Relaxed structures from a DFT study of interstitial Na at the Si core of the 30° Shockley partial in SiC (F-43m)

They can include metastable forms and reference structures, such as a clean host or a free molecule. Learned potentials proposed many of the starting structures, and made any amorphous part.

The defect in the perfect supercell (C288NaSi288, charge -1), relaxed in r2SCAN:
577
Lattice="16.0065 -15.0911 0 16.0065 15.0911 0 0 0 12.3218" pbc="T T T"
C 15.996 -13.206 0
Si 17.77 -12.581 0.003
C 12.443 -10.688 0
C 17.755 -10.692 0.006
Si 14.219 -10.06 0
Si 19.514 -10.06 0.025
C 8.89 -8.172 -0.001
C 14.223 -8.174 -0.001
C 19.549 -8.174 0.002
Si 10.668 -7.545 -0.001
Si 15.999 -7.544 0
Si 21.324 -7.532 0.01
C 10.67 -5.659 -0.001
C 16.004 -5.658 -0.001
C 21.337 -5.646 0.003
Si 7.113 -5.031 -0.001
Si 12.448 -5.032 -0.001
Si 17.781 -5.028 0
Si 23.101 -4.985 0.026
C 7.113 -3.144 -0.001
C 17.783 -3.142 -0.001
C 23.112 -3.115 0.007
C 28.455 -3.138 0
Si 3.554 -2.518 -0.001
Si 8.893 -2.519 -0.001
Si 14.228 -2.517 -0.001
Si 19.559 -2.509 0.001
Si 24.898 -2.498 0.004
C 8.893 -0.632 -0.001
C 14.229 -0.63 -0.001
C 19.561 -0.624 0
C 24.896 -0.618 0.001
C 30.23 -0.627 0
Si 5.331 -0.008 0
Si 10.674 -0.012 0
Si 16.007 0 -0.001
Si 21.338 0.009 0.001
Si 26.675 0.007 0.001
Si 32.007 -0.001 0
C 10.676 1.878 0.004
C 16.008 1.887 -0.001
C 21.34 1.893 0
C 26.673 1.891 0
Si 7.109 2.496 0.005
Si 12.457 2.51 0.002
Si 17.787 2.518 0
Si 23.118 2.521 0
Si 28.451 2.518 0
C 7.097 4.38 0.024
C 12.459 4.4 0.005
C 17.787 4.404 0
C 23.118 4.406 0
Si 14.24 5.031 0.001
Si 19.565 5.034 0
Si 24.896 5.033 0
C 8.907 6.941 0.026
C 14.231 6.918 0.001
C 19.564 6.92 0
Si 16.01 7.548 0
Si 21.342 7.548 0
Si 10.687 7.556 0.006
C 10.672 9.444 0
C 16.006 9.433 0
C 21.341 9.434 -0.001
Si 12.456 10.069 0.001
Si 17.785 10.061 0
C 17.782 11.947 0
Si 14.228 12.579 0
Si 9.002 4.956 0.179
Si 15.108 -12.576 1.541
C 15.104 -10.69 1.542
C 20.439 -10.69 1.541
Si 11.554 -10.059 1.54
Si 16.875 -10.059 1.546
C 11.557 -8.174 1.539
C 16.887 -8.173 1.541
C 22.226 -8.171 1.54
Si 8.001 -7.544 1.539
Si 13.334 -7.545 1.54
Si 18.661 -7.541 1.544
C 8.002 -5.658 1.539
C 13.337 -5.66 1.539
C 18.669 -5.656 1.54
C 24.004 -5.646 1.542
Si 9.78 -5.032 1.539
Si 15.114 -5.03 1.539
Si 20.444 -5.02 1.545
Si 25.787 -5.02 1.543
C 4.445 -3.143 1.54
C 9.782 -3.146 1.539
C 15.116 -3.144 1.539
C 20.448 -3.136 1.542
C 25.785 -3.137 1.541
Si 6.223 -2.517 1.54
Si 11.561 -2.521 1.539
Si 16.893 -2.513 1.54
Si 22.223 -2.496 1.548
Si 27.565 -2.51 1.541
C 0.885 -0.628 1.54
C 6.223 -0.63 1.54
C 11.563 -0.635 1.54
C 16.895 -0.628 1.539
C 22.226 -0.616 1.543
C 27.563 -0.625 1.54
Si 2.663 -0.001 1.54
Si 8.003 -0.01 1.541
Si 13.341 -0.004 1.54
Si 18.672 0.004 1.54
Si 24.005 0.009 1.542
Si 29.341 0.002 1.541
C 2.66 1.886 1.539
C 8.008 1.879 1.545
C 13.344 1.883 1.541
C 18.674 1.89 1.54
C 24.006 1.893 1.541
C 29.339 1.888 1.54
Si 4.436 2.513 1.541
Si 15.122 2.515 1.54
Si 20.451 2.521 1.54
Si 25.784 2.52 1.541
C 15.125 4.402 1.541
C 20.453 4.406 1.54
C 25.784 4.405 1.54
Si 16.902 5.033 1.54
Si 22.23 5.034 1.54
C 11.569 6.915 1.546
C 16.898 6.919 1.54
C 22.23 6.92 1.54
Si 13.348 7.549 1.543
Si 18.676 7.548 1.54
C 13.339 9.434 1.541
C 18.674 9.434 1.54
Si 15.119 10.063 1.54
Si 20.452 10.062 1.54
C 15.116 11.949 1.54
Si 16.894 12.577 1.54
Si 24.004 -7.532 1.554
Si 9.797 2.471 1.561
C 9.843 4.358 1.634
Si 6.21 5.031 1.554
Si 11.607 5.031 1.561
Si 16.003 -15.09 3.08
C 16.001 -13.204 3.08
Si 17.778 -12.576 3.08
C 12.442 -10.688 3.081
C 17.775 -10.688 3.081
Si 14.218 -10.06 3.081
Si 19.552 -10.058 3.084
C 8.89 -8.173 3.08
C 14.222 -8.174 3.08
C 19.557 -8.172 3.08
Si 10.668 -7.545 3.08
Si 15.999 -7.543 3.081
Si 21.334 -7.541 3.081
C 10.67 -5.66 3.079
C 16.002 -5.658 3.08
C 21.337 -5.654 3.081
Si 7.114 -5.03 3.08
Si 12.448 -5.034 3.079
Si 17.779 -5.027 3.081
Si 23.114 -5.019 3.085
C 7.113 -3.144 3.08
C 12.45 -3.148 3.079
C 17.782 -3.141 3.08
C 23.115 -3.135 3.082
C 28.453 -3.142 3.081
Si 3.556 -2.514 3.08
Si 8.893 -2.521 3.08
Si 14.228 -2.518 3.079
Si 19.558 -2.509 3.082
Si 24.895 -2.509 3.082
C 3.555 -0.627 3.079
C 8.895 -0.634 3.081
C 14.23 -0.631 3.079
C 19.56 -0.623 3.081
C 24.895 -0.624 3.081
C 30.231 -0.627 3.08
Si 5.333 -0.001 3.079
Si 10.679 -0.018 3.085
Si 16.008 0 3.08
Si 21.337 0.009 3.082
Si 26.674 0.004 3.081
C 5.334 1.888 3.079
C 10.685 1.866 3.091
C 16.01 1.886 3.079
C 21.339 1.893 3.081
C 26.672 1.889 3.08
Si 7.114 2.511 3.083
Si 12.463 2.506 3.084
Si 17.788 2.518 3.08
Si 23.117 2.521 3.081
Si 28.45 2.517 3.08
C 7.115 4.401 3.085
C 12.474 4.396 3.092
C 17.79 4.404 3.08
C 23.118 4.406 3.08
Si 8.892 5.03 3.115
Si 14.248 5.03 3.086
Si 19.566 5.034 3.08
Si 24.895 5.033 3.08
C 8.893 6.916 3.086
C 14.235 6.917 3.082
C 19.564 6.92 3.08
Si 10.675 7.548 3.084
Si 16.013 7.548 3.081
Si 21.342 7.548 3.08
C 10.669 9.433 3.08
C 16.007 9.434 3.081
C 21.341 9.434 3.08
Si 12.45 10.063 3.081
Si 17.786 10.063 3.08
C 17.784 11.949 3.08
Si 14.226 12.578 3.081
Si 15.11 -12.575 4.62
C 15.109 -10.689 4.62
C 20.448 -10.688 4.619
Si 11.553 -10.059 4.62
Si 16.885 -10.059 4.619
C 11.556 -8.174 4.62
C 16.889 -8.173 4.62
C 22.227 -8.172 4.62
Si 8.002 -7.544 4.62
Si 13.333 -7.545 4.62
Si 18.665 -7.541 4.62
Si 24.004 -7.539 4.622
C 8.002 -5.659 4.62
C 13.336 -5.66 4.62
C 18.669 -5.656 4.62
C 24.006 -5.655 4.621
Si 9.78 -5.033 4.62
Si 15.113 -5.03 4.62
Si 20.445 -5.024 4.621
Si 25.785 -5.026 4.621
C 4.445 -3.142 4.62
C 9.783 -3.148 4.62
C 15.116 -3.144 4.62
C 20.448 -3.139 4.621
C 25.785 -3.141 4.621
Si 6.223 -2.516 4.619
Si 11.563 -2.525 4.62
Si 16.892 -2.513 4.62
Si 22.224 -2.506 4.621
Si 27.564 -2.512 4.621
C 0.886 -0.627 4.62
C 6.224 -0.628 4.619
C 11.568 -0.643 4.62
C 16.895 -0.627 4.62
C 22.227 -0.621 4.621
C 27.563 -0.627 4.621
Si 2.664 0.001 4.619
Si 8.004 -0.005 4.62
Si 13.344 -0.007 4.62
Si 18.671 0.005 4.621
Si 24.005 0.006 4.621
Si 29.341 0.002 4.62
C 2.664 1.888 4.619
C 8.006 1.883 4.62
C 13.349 1.88 4.62
C 18.674 1.89 4.621
C 24.006 1.891 4.621
C 29.34 1.888 4.62
Si 4.441 2.516 4.62
Si 9.787 2.502 4.619
Si 15.126 2.514 4.621
Si 20.451 2.522 4.621
Si 25.783 2.518 4.62
C 9.794 4.393 4.62
C 15.133 4.4 4.621
C 20.453 4.407 4.621
C 25.783 4.404 4.62
Si 6.217 5.034 4.619
Si 11.575 5.031 4.621
Si 16.906 5.033 4.621
Si 22.23 5.034 4.62
C 11.565 6.916 4.621
C 16.9 6.919 4.621
C 22.23 6.92 4.62
Si 13.345 7.548 4.621
Si 18.677 7.549 4.62
C 13.338 9.433 4.621
C 18.675 9.435 4.62
Si 15.118 10.063 4.621
Si 20.453 10.063 4.62
C 15.115 11.949 4.62
Si 16.894 12.578 4.62
C 10.685 1.866 6.148
C 12.474 4.396 6.149
Si 8.893 5.031 6.126
C 16.001 -13.204 6.159
Si 17.778 -12.575 6.158
C 12.442 -10.689 6.159
C 17.775 -10.688 6.158
Si 14.218 -10.06 6.158
Si 19.551 -10.058 6.155
C 8.89 -8.173 6.16
C 14.222 -8.174 6.159
C 19.557 -8.172 6.159
Si 10.668 -7.546 6.16
Si 15.998 -7.544 6.158
Si 21.335 -7.54 6.159
C 10.67 -5.66 6.16
C 16.003 -5.658 6.16
C 21.337 -5.654 6.16
Si 7.113 -5.031 6.16
Si 12.449 -5.034 6.161
Si 17.779 -5.027 6.159
Si 23.113 -5.021 6.157
C 7.113 -3.144 6.16
C 12.451 -3.149 6.161
C 17.781 -3.141 6.16
C 23.115 -3.136 6.16
C 28.453 -3.142 6.161
Si 3.556 -2.515 6.16
Si 8.893 -2.521 6.159
Si 14.228 -2.518 6.161
Si 19.558 -2.509 6.159
Si 24.895 -2.508 6.16
C 3.555 -0.627 6.16
C 8.895 -0.634 6.158
C 14.23 -0.631 6.161
C 19.56 -0.624 6.16
C 24.895 -0.624 6.161
C 30.23 -0.628 6.16
Si 5.334 -0.001 6.16
Si 10.678 -0.018 6.155
Si 16.008 0 6.161
Si 21.337 0.009 6.16
Si 26.673 0.003 6.16
Si 32.009 0.001 6.16
C 5.334 1.888 6.16
C 16.01 1.886 6.162
C 21.339 1.893 6.16
C 26.672 1.889 6.16
Si 7.113 2.51 6.156
Si 12.463 2.506 6.157
Si 17.788 2.518 6.161
Si 23.117 2.52 6.16
Si 28.45 2.517 6.16
C 7.115 4.401 6.155
C 17.79 4.404 6.162
C 23.118 4.406 6.161
Si 14.248 5.03 6.156
Si 19.566 5.034 6.161
Si 24.896 5.033 6.16
C 8.893 6.916 6.156
C 14.234 6.917 6.16
C 19.564 6.92 6.161
Si 10.675 7.547 6.158
Si 16.012 7.548 6.16
Si 21.342 7.548 6.161
C 10.669 9.433 6.162
C 16.007 9.434 6.161
C 21.341 9.434 6.16
Si 12.45 10.063 6.161
Si 17.786 10.063 6.16
C 17.784 11.949 6.16
Si 14.226 12.578 6.16
C 9.843 4.359 7.607
Si 15.108 -12.576 7.698
C 15.104 -10.69 7.697
C 20.438 -10.69 7.698
Si 11.554 -10.059 7.7
Si 16.875 -10.059 7.692
C 11.557 -8.174 7.7
C 16.886 -8.173 7.698
C 22.226 -8.171 7.7
Si 8.001 -7.544 7.7
Si 13.334 -7.545 7.7
Si 18.661 -7.541 7.695
Si 24.003 -7.532 7.687
C 8.002 -5.658 7.7
C 13.337 -5.66 7.701
C 18.669 -5.656 7.7
C 24.004 -5.646 7.699
Si 9.78 -5.032 7.7
Si 15.114 -5.03 7.7
Si 20.443 -5.02 7.696
Si 25.787 -5.02 7.7
C 4.445 -3.143 7.7
C 9.782 -3.146 7.7
C 15.116 -3.144 7.701
C 20.448 -3.136 7.699
C 25.785 -3.137 7.701
Si 6.223 -2.517 7.7
Si 11.561 -2.521 7.7
Si 16.893 -2.513 7.701
Si 22.222 -2.496 7.694
Si 27.565 -2.51 7.7
C 0.885 -0.628 7.7
C 6.223 -0.63 7.699
C 11.563 -0.635 7.699
C 16.895 -0.628 7.702
C 22.226 -0.616 7.698
C 27.563 -0.625 7.701
Si 2.663 -0.001 7.7
Si 8.003 -0.01 7.697
Si 13.341 -0.004 7.701
Si 18.672 0.004 7.701
Si 24.005 0.009 7.699
Si 29.341 0.002 7.7
C 2.66 1.886 7.699
C 8.008 1.879 7.694
C 13.344 1.883 7.7
C 18.674 1.89 7.702
C 24.006 1.892 7.7
C 29.338 1.888 7.7
Si 4.436 2.512 7.697
Si 9.797 2.471 7.68
Si 15.122 2.515 7.701
Si 20.451 2.521 7.701
Si 25.784 2.52 7.7
C 15.125 4.402 7.7
C 20.453 4.406 7.702
C 25.784 4.404 7.7
Si 6.21 5.031 7.687
Si 11.607 5.031 7.679
Si 16.902 5.033 7.701
Si 22.23 5.034 7.701
C 11.568 6.915 7.696
C 16.898 6.919 7.701
C 22.23 6.92 7.701
Si 13.348 7.549 7.699
Si 18.676 7.548 7.701
C 13.339 9.434 7.701
C 18.674 9.434 7.701
Si 15.119 10.063 7.7
Si 20.452 10.061 7.7
C 15.115 11.949 7.701
Si 16.894 12.577 7.7
Si 8.998 4.952 9.063
C 15.995 -13.206 9.239
Si 17.769 -12.582 9.236
C 12.443 -10.688 9.24
C 17.755 -10.693 9.233
Si 14.219 -10.06 9.239
Si 19.514 -10.058 9.214
C 8.89 -8.172 9.241
C 14.223 -8.174 9.24
C 19.549 -8.174 9.237
Si 10.668 -7.545 9.241
Si 15.999 -7.544 9.239
Si 21.323 -7.533 9.23
C 10.67 -5.659 9.241
C 16.003 -5.659 9.241
C 21.337 -5.646 9.238
Si 7.113 -5.031 9.241
Si 12.448 -5.032 9.241
Si 17.78 -5.028 9.24
Si 23.102 -4.984 9.215
C 7.113 -3.144 9.24
C 12.45 -3.146 9.241
C 17.783 -3.142 9.241
C 23.112 -3.115 9.234
C 28.455 -3.138 9.242
Si 3.555 -2.518 9.24
Si 8.892 -2.52 9.24
Si 14.228 -2.517 9.241
Si 19.56 -2.509 9.241
Si 24.898 -2.499 9.238
C 3.551 -0.632 9.24
C 8.893 -0.632 9.24
C 14.229 -0.63 9.241
C 19.561 -0.624 9.241
C 24.896 -0.618 9.241
C 30.23 -0.627 9.241
Si 5.33 -0.009 9.239
Si 10.675 -0.011 9.239
Si 16.007 0 9.241
Si 21.338 0.009 9.24
Si 26.675 0.008 9.241
Si 32.007 -0.001 9.24
C 5.324 1.88 9.241
C 10.676 1.878 9.235
C 16.008 1.887 9.242
C 21.34 1.893 9.241
C 26.673 1.891 9.241
Si 7.109 2.496 9.234
Si 12.457 2.51 9.238
Si 17.786 2.517 9.242
Si 23.118 2.521 9.241
Si 28.451 2.518 9.24
C 7.096 4.379 9.214
C 12.459 4.4 9.236
C 17.787 4.404 9.242
C 23.118 4.406 9.241
Si 14.24 5.031 9.24
Si 19.565 5.034 9.242
Si 24.896 5.033 9.241
C 8.906 6.941 9.216
C 14.231 6.918 9.241
C 19.564 6.92 9.241
Si 16.01 7.547 9.241
Si 21.342 7.547 9.241
Si 10.687 7.558 9.236
C 10.672 9.444 9.242
C 16.006 9.433 9.241
C 21.341 9.434 9.241
Si 12.455 10.068 9.241
Si 17.785 10.061 9.241
C 17.782 11.947 9.241
Si 14.228 12.579 9.241
Si 15.108 -12.575 10.781
C 15.105 -10.689 10.78
C 20.33 -10.73 10.781
Si 11.555 -10.059 10.781
Si 16.876 -10.059 10.78
C 11.557 -8.173 10.781
C 16.887 -8.174 10.78
C 22.195 -8.149 10.78
Si 8.002 -7.544 10.781
Si 13.334 -7.545 10.78
Si 18.661 -7.542 10.78
Si 24.005 -7.315 10.784
C 8.002 -5.658 10.781
C 13.337 -5.66 10.781
C 18.671 -5.657 10.781
C 24.007 -5.53 10.781
Si 9.78 -5.032 10.78
Si 15.114 -5.03 10.781
Si 20.445 -5.019 10.781
Si 25.816 -4.985 10.781
C 4.444 -3.144 10.781
C 9.781 -3.146 10.78
C 15.117 -3.144 10.781
C 20.449 -3.136 10.781
C 25.794 -3.116 10.782
Si 6.223 -2.518 10.78
Si 11.56 -2.519 10.781
Si 16.893 -2.513 10.781
Si 22.223 -2.497 10.781
Si 27.573 -2.499 10.782
C 0.88 -0.634 10.781
C 6.222 -0.631 10.78
C 11.562 -0.632 10.781
C 16.895 -0.628 10.781
C 22.227 -0.617 10.782
C 27.566 -0.618 10.781
Si 2.655 -0.013 10.78
Si 8.002 -0.006 10.781
Si 13.34 -0.002 10.781
Si 18.672 0.004 10.782
Si 24.006 0.01 10.782
Si 29.343 0.005 10.781
C 2.643 1.871 10.78
C 8.002 1.883 10.78
C 13.34 1.886 10.781
C 18.674 1.889 10.782
C 24.006 1.893 10.781
C 29.34 1.89 10.781
Si 4.412 2.473 10.781
Si 9.789 2.495 10.78
Si 15.12 2.516 10.782
Si 20.451 2.521 10.782
Si 25.785 2.52 10.781
C 9.812 4.38 10.781
C 15.121 4.402 10.782
C 20.452 4.406 10.782
C 25.784 4.405 10.781
Si 6.007 4.957 10.777
Si 11.581 5.03 10.782
Si 16.9 5.033 10.782
Si 22.23 5.034 10.781
Na 7.997 5.663 10.782
C 11.562 6.918 10.782
C 16.897 6.918 10.782
C 22.23 6.92 10.781
Si 13.343 7.548 10.781
Si 18.675 7.548 10.781
C 13.339 9.434 10.782
C 18.674 9.433 10.781
Si 15.118 10.062 10.782
Si 20.452 10.061 10.781
C 15.114 11.947 10.781
Si 16.892 12.573 10.781
C 12.45 -3.146 12.32
C 3.552 -0.632 12.321
C 5.325 1.881 12.32
